| compound | symmetry | case | theory | remark | result |
|---|---|---|---|---|---|
| near-interface V_O–F complex for SiO2 on polar-face 4H-SiC | - | 2.6 Å into the amorphous SiO2 from interface 1, the Si face (0001) of 4H-SiC against SiO2 | TASK | one site in one model; shallow levels aren't counted; the passivant doesn't stay bonded at the defect; a nearby site is lower; a lower state of another sort isn't counted | equilibrium defect charge at EF − EV = 0, referenced to the 4H-SiC valence band 1 e; q(EF = EC), 4H-SiC -1 e |
| rutile TiO2 | No. 136 | indium at the titanium position | r2SCAN with HSE06 band edges | the host's gap is unsure; the carriers probably lie mostly on the host's atoms; this method missed its lab check | ε(+/-) − Ev 0.24 eV; Ec − ε(+/-) 3.13 eV |
| amorphous ternary oxide containing indium and zinc in a mole ratio of 1 to 2 | - | In atom (bonded to 6 O; 2.40 Å from the defect) at an O vacancy holding two H (charge +2; as one H on metal and a hydroxyl; the missing O was bonded to 1 In and 3 Zn; nearest metals Zn at 1.7 Å, In at 1.9 Å, Zn at 2.2 Å, Zn at 2.7 Å and In at 3.3 Å) | DFT-r2SCAN | not checked against measurements; a learned potential made the glass; without the cell's charged background, about 0.2 eV higher per unit of positive charge; with the core hole its sign may differ | In 1s BE shift (initial state only) vs. mean In BE of the defect-free film 0.26 eV; initial-state ΔBE(In 1s) vs. the same atom without the defect 0.39 eV |
| F-terminated bixbyite In2O3(111) (3.4 F nm⁻²) | - | ligand transfer F* + GaCl3 → Cl* + GaFCl2, which hands Cl to a top In atom (originally bonded to 3 O and 3 F), in-plane supercell area: 1.78 nm2 | HSE06-D3(BJ)//r2SCAN+rVV10 | r2SCAN+rVV10 missed its lab check on barriers; a higher saddle may lie on the way; a more strongly bound state lies off this path; the reagent may bind far more strongly at the surface's O | effective barrier including desorption, defined as the largest rise from any state to a later state 2.36 eV |
| clean Si(001)-2×1 with its top two layers of Ge | - | neutral S atom on Si's site, 2.36 nm² simulation cell | rev-vdW-DF2//r2SCAN+rVV10 | r2SCAN+rVV10 missed its lab check; may include the trapping of the dopant's carrier | E_seg, 9th → 3rd layer, between dimer rows (negative if favorable) -0.54 eV; segregation energy from the ninth to the third atomic layer (under a dimer row), negative if favourable -1.36 eV; segregation energy from the ninth to the fourth atomic layer (between the dimer rows), negative if favourable -0.21 eV |
| rhombohedral AlLaO3 | No. 167 | copper at the aluminum position, net magnetization 0 μB (q = +2), 1 μB (q = +1) | HISS | the spin is unsure; a lower electronic state was found; such values missed their lab check | FWHM at 0 K of the luminescence from electron capture by a centre of charge +2 0.56 eV |
| the reaction SiBr2I* → SiBr2* + I* on Si-terminated HfSi(210) (axes b < c < a) | - | - | rev-vdW-DF2 | this method missed its lab check | barrier height from the adsorbed reactant to the transition state 0.05 eV |
| gas-phase silylation Ti(CH3)2Cp2 + Si2H6 → Ti(SiH3)(CH3)Cp2 + SiH3CH3 | - | - | transition-state theory with Eckart tunneling on ωB97M-V//ωB97X-D3(BJ) | not checked against measurements; part of the path wasn't followed, so the barrier may be higher | log10 of the high-pressure-limit rate constant (cm³ molecule⁻¹ s⁻¹) at 100 °C -42.0; log10 of the high-pressure-limit rate constant (cm³ molecule⁻¹ s⁻¹) at 200 °C -36.3; log10 of the high-pressure-limit rate constant (cm³ molecule⁻¹ s⁻¹) at 300 °C -32.5; log10 of the high-pressure-limit rate constant (cm³ molecule⁻¹ s⁻¹) at 400 °C -29.9 |
| amorphous ternary oxide containing gallium and zinc in a mole ratio of 5 to 1 | - | Ga atom (bonded to 4 O at 1.80 to 1.91 Å), quenched sample no. 6, free of defects | DFT-r2SCAN | such values missed their lab check; a learned potential made the glass | C_Q (e²qQ/h) of ⁷¹Ga -9.5 MHz; quadrupolar asymmetry 0.31 |
| CuAu-type GaInAs2 | - | indium vacancy paired with tin at the indium position, ordered alloy, ground-state structure in each charge state | DFT-HSE06 | it may have changed its form; not checked against measurements | change in defect formation energy at +2% biaxial strain in the (001) plane for charge state -1, with the Fermi level at the VBM 267 meV |
| SiO2 α-quartz (0001) with 9.7 geminal Si–OH per nm², following replacement of 9.7 OH per nm² with Cl | - | one impact of a neutral 25 eV Ar atom, incident along the surface normal, on a trajectory passing 1.93 Å from the Cl atom 0.7 Å above the top and 0.54 Å from the O atom 1.4 Å below the top, substrate at 0 K, at the moment of maximum force on the projectile | DFT-r2SCAN | not checked against measurements; one trajectory, not a mean | P.E. w.r.t. the resting slab and a non-interacting projectile 10.77 eV |
| Ni2Al3 | P-3m1 | Li on Ni's site, rich limits set by the pure elements or spontaneous vacancies, ignoring other compounds | PBEsol on r2SCAN geometries | not checked against measurements | dissolution energy of Li from bulk Li (Ni-rich) 1.61 eV; dissolution energy of Li from bulk Li (Al-rich) 0.06 eV |
| GaN | - | ruthenium at the gallium position, charge +2, spin 1/2, about Cs symmetry, nucleus: Ga with 4 N at 1.92 to 2.07 Å, 3.19 Å from the atom with the most spin | PBEsol on HSE06 geometries | the isotropic part lacks core polarization | ⁶⁹Ga isotropic hyperfine coupling 50.3 MHz; b(⁶⁹Ga) (axial hf term, A∥ = a + 2b) 7.90 MHz |
| amorphous ternary oxide containing gallium and zinc in a mole ratio of 1 to 5 | - | Zn atom (bonded to 3 O; to 4 O without the defect; 2.47 Å from the defect) at an O vacancy (charge 0; the missing O was bonded to 4 Zn; nearest metals Zn at 1.5 Å, Zn at 1.8 Å, Zn at 1.9 Å, Zn at 2.5 Å and Zn at 3.3 Å) | DFT-r2SCAN | such values missed their lab check; a learned potential made the glass | ⁶⁷Zn quadrupole coupling C_Q (eQV_zz/h) 43.5 MHz; quadrupolar asymmetry 0.52 |
| w-Zn0.67Mg0.33O:Ca with Ca at 16.7% of cation sites | - | fully relaxed, single Zn24Mg16Ca8O48 SQS, single domain | r2SCAN+rVV10 | not checked against measurements | e33 1.83 C/m2; e31 -0.64 C/m2; e15 -0.43 C/m2; e31,f -2.06 C/m2 |
| indium-doped diamond (Fd-3m, 3.12% of C sites substituted, 5.5×10²¹ cm⁻³) | - | periodic dopants in the neutral charge state, lattice vectors of the r2SCAN-relaxed undoped host, spin-orbit effects omitted | TASK on r2SCAN geometries | not checked against measurements; its carriers are neither clearly free nor bound; the valence band edge is ill-defined | Ev(doped) − Ev(undoped) for the lowest sublevel of the split edge -1.359 eV; spectral weight of the lowest sublevel of the split valence band edge 45 %; energy shift upon doping of the second-lowest component of the split valence band maximum 1.484 eV; spectral weight w of the second-lowest-lying state split from the VB edge 44 % |
| zinc-blende ZnS(110) covered with one H2S per outermost Zn, of which one third are split into SH and H | - | reaction S-H* + ZnEt2 → S-ZnEt* + C2H6 (first ligand exchange), 1.22 nm² simulation cell | r2SCAN+rVV10 | the reference surface relaxed to a lower form | Bader charge of the reacting H atom at the transition state 0.20 e; Bader charge of the reacting Zn atom at the transition state 0.86 e; Bader charge of the reacting C atom at the transition state -0.34 e |
| bare a-InGaZnO4 surface | - | one impact of a neutral 25 eV Ar atom, impacting along the normal, with in-plane distances of 0.86 Å from O (2.0 Å below the surface top) and 1.02 Å from Zn (2.0 Å below the surface top), at 0 K | PBEsol on r2SCAN geometries | not checked against measurements; one trajectory, not a mean; a learned potential made the glass | net energy change of the relaxed slab plus any departed species at rest, relative to the pristine slab and the free projectile 1.39 eV |
| breaking of Si-C in SiH-CH2 at a Si4(CH2)6 cage corner, with H on all other corners, by OH⁻ in water, as a cluster model of SiC | - | 3 additional explicit water molecules, 1 M etchant, direct pathway without adduct formation | ωB97M-V/SMD//B3LYP-D4 | this method missed its lab check | G(reactant complex) − G(separated reactants) at 25 °C 33.7 kJ/mol; Gibbs energy of the first transition state relative to the separated reactants (Si-O forms and Si-C breaks, 25 °C) 131.2 kJ/mol; ΔG(INT) relative to isolated reactants (bond cleaved, new group on central atom, T = 25 °C) 116.1 kJ/mol; Gibbs energy ΔG of transition state 2 (transfer of hydrogen) relative to the infinitely separated reactants at 25 °C 118.1 kJ/mol; free energy of the product complex with respect to the isolated reactants at 25 °C -64.2 kJ/mol |
| Al2O3/GaN(0001) interface with a nearby oxygen vacancy | - | 4.8 Å into amorphous Al2O3 from interface 1 (Ga face, (0001), of GaN) | DFT-HSE06 | one site in one model; shallow levels aren't counted; a lower state of another sort isn't counted; a lower structure may be missing | stable charge state at the VBM of GaN 2 e; stable defect charge state at EF = EC of GaN 0.00 e |
| TS of the ligand exchange Si(OCH3)4(g) + Zn(C2H5)2(g) → Si(CH2CH3)(OCH3)3(g) + Zn(C2H5)(CH3O)(g) | - | on the singlet potential energy surface | ωB97X-D3(BJ) | - | distance between the Si and O atoms of the bond being broken 1.69 angstrom; bond order (Mayer) of the Si–O bond undergoing cleavage 0.92; distance between the Zn and C atoms of the bond being broken 2.10 angstrom; bond order (Mayer) of the Zn–C bond undergoing cleavage 0.54; forming Si–C bond length 2.30 angstrom; Mayer bond order (MBO) of the Si–C bond being formed 0.61 |
| fluorinated monoclinic HfO2(-111), with 18.3 F per nm² | - | surface F atom (bonded to 2 Hf; 0.3 Å below the adsorbate-free surface's top heavy atom; one of 2 alike) beside intact adsorbed AlCl3, coverage 0.76 per nm² | r2SCAN+rVV10 | the surface is metastable, as it has a lower form; a bond of the surface opens | minimum F–Hf bond length 2.02 angstrom; d_max(F–Hf) 2.32 angstrom |
| clean (10-10) facet of wurtzite-phase ZnO | - | reaction ZrCp(NMe2)3 → Zr(C5H5)(NMe2)2* + NMe2* (dissociative adsorption), 1.34 nm² simulation cell | RPBE//r2SCAN+rVV10 | not checked against measurements | energy of adsorption before reaction, with negative values for bound states -0.01 eV; reaction energy relative to the separated reactants 0.26 eV; reaction energy for the lowest-energy site found, from separated reactants to product -0.81 eV |
| initially bare rutile SnO2(110), after adsorbing 7.0 HF per nm² | - | 1.29 nm² cell | r2SCAN+rVV10 | sensitive to the slab's thickness | N_broken (back bonds, per cell) 0 |